{"compound": "Ba2H2BrCl3", "space_group": "Pm", "method": "PBEsol", "remark": "doubtful", "mean electron effective mass [m_e]": 0.61}
{"compound": "BeCd4Se2S3", "space_group": "C2", "method": "PBEsol", "formation energy [eV/atom]": -0.65}
{"compound": "La2Cu9Mn3P7", "space_group": "P-6", "system": "As replacing P (As_P) (next to 3 Cu and 6 Mn), substituted fraction x = 1/14", "method": "r2SCAN", "remark": "not the ground state", "density of states within about 0.4 eV of the Fermi level [states/eV per atom]": 0.210, "spin polarisation near the Fermi level [%]": -6.29, "net spin moment of the cell [μB]": 28.57, "largest spin moment on one atom [μB]": 4.160}
{"compound": "YCuS2", "space_group": "P3m1", "system": "(11-20) facet, t_film = 3.9 Å", "method": "vdW-DF-cx", "calculated smallest direct gap [eV]": 2.140}
{"compound": "HgPtCl6", "space_group": "C2/m", "system": "atomically thin sheet, layer count 1", "method": "LDA", "ionization energy [eV]": 6.68}
{"compound": "Nb3Te4", "space_group": "P63/m", "method": "r2SCAN", "density of states within about 0.4 eV of the Fermi level [states/eV per atom]": 0.417}
{"compound": "CaCo6As4", "space_group": "P-6m2", "system": "Ni replacing Co (Ni_Co) (11-fold site), substituted fraction x = 1/18", "method": "HSE06", "remark": "doubtful: the cells may differ in a second way, such as a distortion that only some of them made, so their differences needn't come from the stated change", "density of states within about 0.4 eV of the Fermi level [states/eV per atom]": 0.389}
{"compound": "KNa2Au3P2", "space_group": "R-3m", "method": "GW (G0W0 from r2SCAN)", "calculated widest gap near the Fermi level [eV]": 0.484, "calculated gap between filled and empty levels [eV]": 0.484}